Simulation summary

1. CH4N2O (Pnma): r2SCAN+D3(BJ) calculated energy gap 5.81 eV
2. STe2Zn3 (Imm2): r2SCAN meta-GGA mean atomic volume 25.3 Å³/atom
3. Al2B5InN8 (P3m1): r2SCAN+D3(BJ) ρ 3.169 g/cc, average nearest-neighbor distance ⟨dNN⟩ 1.659 Å, a-axis lattice constant 2.685 Å, unit-cell parameter c 28.10 Å
4. BaO4W2 (I41/amd): r2SCAN meta-GGA density of states N(E) averaged over approximately EF ± 0.4 eV 0.723 states/eV per atom
5. Zr2SSe3, sheet: vdW-DF-cx calculated energy gap 0.63 eV
6. InNTi3 (Pm-3m), -0.8% [001] uniaxial strain: r2SCAN meta-GGA mean atomic volume 14.7 Å³/atom
7. Ni2RuSc4Zn (R-3m): HSE06 hybrid DFT density of states N(E) averaged over approximately EF ± 0.2 eV 0.456 states/eV per atom
8. USi3 (uranium trisilicide) (Pm-3m), ε_biax = +1% in the (001) plane: r2SCAN meta-GGA (remark: without LO-TO splitting) highest Γ-point phonon frequency 307 cm⁻¹
9. Se6SrW2 (C2/m): r2SCAN meta-GGA ρ 6.288 g/cc, average nearest-neighbor distance ⟨dNN⟩ 2.529 Å, a-axis lattice constant 6.304 Å, b-axis length 11.05 Å, unit-cell parameter c 7.090 Å, angle between the a and c axes of the conventional cell 96.44 deg
10. HfS2Se2Ti (Cm): HSE06 hybrid DFT calculated lowest direct band-gap energy E_dir 0.736 eV
11. BaBi4O12Sr (C2/m): PET-OMat-S (machine-learned potential) mean atomic volume 17.6 Å³/atom
12. CaSe2Y (R-3m), +4.5% biaxial strain in (0001), no Poisson relaxation: r2SCAN meta-GGA average nearest-neighbor distance ⟨dNN⟩ 2.989 Å, smallest first-neighbour distance of selenium 2.976 Å, largest Se–ligand distance in the first coordination shell 3.031 Å
13. AlGaLi2Se2Te2 (P1): PET-OMAD-S (machine-learned potential) bulk modulus 31 GPa
14. AlTi5 (Cmmm), ε_biax = -1.6% in the (001) plane: r2SCAN meta-GGA (remark: doubtful: the average over energy may be far from the value at the Fermi level itself, and can even change the other way) density of states N(E) averaged over approximately EF ± 0.2 eV 1.192 states/eV per atom
15. La2O2Y (I4/mmm): MACE-MPA-0 (machine-learned potential) (remark: without LO-TO splitting) highest Γ-point phonon frequency 382 cm⁻¹
16. AgSn (Pm-3m): TPSS calculated energy gap 0.00 eV
17. y-YDS, +2% biaxial strain in (001), no Poisson relaxation: TASK calculated energy gap 7.54 eV
18. Ga2Al2NP3 (Cm), +2% biaxial strain in the (100) plane: TPSS directional harmonic mean hole mass ⟨1/mh*⟩⁻¹ 0.270 m0
19. CdMg3S6Sn2 (P4mm): r2SCAN+rVV10 mean atomic volume 24.6 Å³/atom
20. Fe7Ni2 (P-3m1), +3.6% biaxial strain in (0001), no Poisson relaxation: rVV10 magnetic moment 2.21 Bohr magnetons per atom
21. Mo5N3Nb (P3m1): GGA-PBEsol formation enthalpy -0.45 eV atom⁻¹
22. AlCoFe (P63/mmc): LDA (VWN) calculated energy gap 0.00 eV
23. double perovskite CoLa2O6Pt, AFM stacking of FM (001) layers: GGA-PBEsol (remark: doubtful: the gap is so narrow that the bands may be crossed or inverted) calculated energy gap 0.10 eV
24. PbVO3 (P21/m), no spin: WC (remark: doubtful: it includes the strain energy of another functional's geometry) total energy referenced to the ferromagnetically initialised calculation 203.7 meV per V atom